Calculated properties

ωB97X-D3(BJ) predicts that gaseous GaH2Br⁻ (doublet, anion of: bromodihydridogallium) has a Ga–H distance (center to ligand) of 1.611 Å, a distance between the gallium and bromine atoms of 2.469 Å, a Br–Ga–H angle of 105 ° and a θ_H-Ga-H of 115 °.
ωB97X-D3(BJ) predicts that gaseous GaHF⁺ (singlet, cation of: fluorohydridogallium) has a distance between the gallium and hydrogen atoms of 1.507 Å, a distance between the gallium and fluorine atoms of 1.672 Å and a F–Ga–H angle of 180 °.
ωB97X-D3(BJ) predicts that gaseous GaHBr⁺ (singlet, cation of: bromohydridogallium) has a distance between the gallium and hydrogen atoms of 1.516 Å, a distance between the gallium and bromine atoms of 2.154 Å and a Br–Ga–H angle of 180 °.
ωB97X-D3(BJ) predicts that gaseous GaHEt⁻ (singlet, anion of: ethylhydridogallium) has a Ga–H distance (center to ligand) of 1.715 Å, a Ga–C distance (center to ligand) of 2.090 Å and a C–Ga–H angle of 95 °.
ωB97X-D3(BJ) predicts that gaseous GaH2(SiMe3) (name: dihydrido(trimethylsilyl)gallium) has a Ga–H distance (center to ligand) of 1.580 Å, a distance between the gallium and silicon atoms of 2.401 Å, a θ_H-Ga-H of 115 °, a minimum bond angle θ(H–Ga–Si) of 122 ° and a maximum H-Ga-Si angle of 123 °.
PBE0-D3(BJ) gives gaseous GaH3(CO) an interatomic distance between the central gallium atom and the hydrogen atom of the ligand of 1.557 Å, an interatomic distance between the central gallium atom and the carbon atom of the ligand of 2.214 Å, an IAO atomic charge at the Ga center of 0.22 e and a q_Bader(Ga), central atom of 1.16 e.
ωB97X-D3(BJ) gives gaseous GaHCl2⁺ (doublet, cation of: dichlorohydridogallium) a distance between the gallium and hydrogen atoms of 1.516 Å, a Ga–Cl distance (center to ligand) of 2.175 Å, a θ_Cl-Ga-Cl of 76 ° and a Cl–Ga–H angle of 142 °.
ωB97X-D3(BJ) gives gaseous GaHCl2⁻ (doublet, anion of: dichlorohydridogallium) a distance between the gallium and hydrogen atoms of 1.611 Å, a Ga–Cl distance (center to ligand) of 2.280 Å, a θ_Cl-Ga-Cl of 106 ° and a Cl–Ga–H angle of 107 °.
ωB97X-D3(BJ) gives the ligand redistribution GaF3(g) + AlH3(g) → GaHF2(g) + AlH2F(g) a d(Ga–H) of the new bond in the first product of 1.54 Å, a first-product Mayer bond order for the newly created Ga–H bond of 0.97, a Hirshfeld charge of Ga in the first product of 0.68 e, a newly formed Al–F bond distance in product 2 of 1.66 Å, a MBO(Al–F) for the new bond in the second product of 1.08 and a Hirshfeld atomic charge of Al in the second reaction product of 0.61 e.
PBE0-D3(BJ) gives gaseous GaH2(SMe) an interatomic distance between the central gallium atom and the hydrogen atom of the ligand of 1.544 Å, an interatomic distance between the central gallium atom and the sulfur atom of the ligand of 2.175 Å, an IAO atomic charge at the Ga center of 0.46 e and a q_Bader(Ga), central atom of 1.18 e.
PBE0-D3(BJ) gives gaseous GaH2 an interatomic distance between the central gallium atom and the hydrogen atom of the ligand of 1.580 Å, an IAO atomic charge at the Ga center of 0.29 e and a q_Bader(Ga), central atom of 0.75 e.
ωB97X-D3(BJ) predicts that gaseous GaH2(NHtBu)⁺ (doublet, cation of: (tert-butylamido)dihydridogallium) has a Ga–H distance (center to ligand) of 1.540 Å, a distance between the gallium and nitrogen atoms of 1.990 Å, a θ_H-Ga-H of 141 °, a minimum bond angle θ(H–Ga–N) of 109 ° and a maximum H-Ga-N angle of 110 °.